Within r²SCAN on r²SCAN+rVV10 geometries, a vacuum-separated HfO₂ (011) slab containing 8 cation planes and constructed from the non-centrosymmetric orthorhombic structure (space group Pca2_1) (polar axis c, 1×2 cell, with 3 × (OH⁻ added on the positive face and H⁺ added on the negative face) per 74 Å² cell) (remark: not checked against measurements; includes the effect of the field from its faces' net charge; it may have no barrier to the lower form; only metastable) is found to have a slab energy in excess of the bulk crystal and free H₂O at 0 K, divided by the total area of both surfaces of 1.152 J/m^2 and an E_rel w.r.t. monoclinic P21/c bulk and H₂O(g) at 0 K of 395.5 meV per cation.
Within ωB97M-V//ωB97X-D3(BJ), the gas-phase dissociative ionization e⁻ + Sn(nBu)Cl2 → SnCl2⁺ + nBu + 2 e⁻ (remark: not checked against measurements) is found to have an E_th (thermochemical, 0 K) of 10.85 eV.
An O atom (bonded to 1 In, 1 Ga and 1 Zn; 3.67 Å from the defect) at an O vacancy holding one H (charge -1; as H on metal; the missing O was bonded to 1 In, 2 Ga and 1 Zn; nearest metals Zn at 1.8 Å, Ga at 2.2 Å, Ga at 2.4 Å, In at 2.5 Å and Ga at 2.9 Å) in amorphous InGaZnO₄ was studied in LAK on r²SCAN geometries (remark: such values missed their lab check; a learned potential made the glass; it may ionize in a larger cell; metals trap two of the electrons, and in HSE06 such forms are almost never as stable as charge +1; includes a lasting rearrangement of the glass), where its ¹⁷O C_Q equals 5.48 MHz.
W substituting for Ir at an intrinsic stacking fault (ISF) on (111) in Ir (space group Fm3̄m) was studied in r²SCAN (remark: not checked against measurements), where its ΔE_seg (site adjacent to the fault plane, nearest position, negative = segregation favored) equals -0.284 eV.
the decomposition of surface-bound SiBrCH₃ to surface-bound CH₃ and SiBr on silicon-terminated C54-TiSi₂(111) was studied in RPBE//rev-vdW-DF2, where its activation energy (E_a) relative to the adsorbed reactant state equals 1.39 eV.
Within one-shot HSE06 on r²SCAN+rVV10 orbitals and geometries, an unsupported (112) nanosheet comprising 8 cationic layers of t-Hf₀.₅Zr₀.₅O₂ (P42/nmc) (indexed on a 3.6 × 3.6 × 5.2 Å cell, Hf and Zr in alternate planes, with 1 × (O replaced by 2 Cl) on each face per 37 Å² cell) (remark: not checked against measurements; the film left that phase as it relaxed, and what it became depends on the search; the k-mesh can miss a band edge) is found to have a mean ionization potential (IP) of the top and bottom surfaces of 9.04 eV, a χ (mean of both faces) of 3.84 eV and a computed band-gap energy (counting any surface states) of 5.19 eV.
The point defect V_{Ge} in alpha-Ge (net spin 1 μB at charge -3 and 0 μB at charge -4) was studied in r²SCAN (remark: one charge would lose its carrier to a band; the carrier changes its orbital on the way; depends on the cell's size; from an extrapolated curve; such barriers missed their lab check, and real ones can be far lower), where its electron capture barrier E_b (classical, CCD, initial charge state q = -3) equals 0.34 eV.
gaseous GeF4(PH3) (name: tetrafluoro(phosphine)germanium) was studied in ωB97X-D3(BJ), where its Ge–F distance (center to ligand) equals 1.727 angstrom, its R_Ge–P equals 2.602 angstrom, its smallest angle between two Ge–F bonds at the same Ge atom equals 99 degrees, its maximum F–Ge–F valence angle equals 118 degrees, its narrowest F–Ge–P angle equals 81 degrees and its maximum bond angle θ(F-Ge-P) equals 180 degrees.
Within a mean-field microkinetic model on rev-vdW-DF2 (worse than guessing on published processes), thermal atomic layer deposition of rhodium on Rh(111) with rhodium acetylacetonate (Rh(acac)3) followed by NH₃ and then H₂ (doses: 10 Pa for 2 s then 100 Pa for 10 s then 100 Pa for 10 s, with 5 s purges, acac: acetylacetonate) (remark: this model missed its lab check; the model has no sink for the precursor's carbon, so any that stays limits growth; no sign that the precursor is stable; the precursor may go on decomposing, so the real window may end far lower; the film may be impure) is found to have a maximum deposition temperature within the ALD window, scanned from 50 to 400 °C of 400 °C.
the gas-phase dissociative electron attachment e⁻ + AlH2(hmds) → AlH2 + hmds⁻ (hmds: bis(trimethylsilyl)amido) was studied in PBE0-D3(BJ)//ωB97X-D3(BJ) (remark: not checked against measurements), where its E_th (thermochemical, 0 K) equals 2.14 eV.
Within HSE, a Mg_{Si}-Hᵢ pair in 4H-SiC (4H polytype, charge 0, spin 1/2, on the quasi-cubic site of Si, about C1 symmetry, nucleus: H with 1 C at 1.08 Å and 1 Mg at 1.75 Å, part of the defect, 3.04 Å from the atom with the most spin) is found to have a smallest-magnitude principal value of the ¹H hyperfine tensor of 0.17 MHz, an intermediate-magnitude principal value of the ¹H hyperfine tensor of -2.71 MHz and a largest-magnitude eigenvalue of A(¹H) of 3.26 MHz.
Within rev-vdW-DF2, HF_ads on ruthenium (0001) (remark: this method missed its lab check) is found to have an adsorption energy, with more negative values meaning stronger binding of -0.22 eV.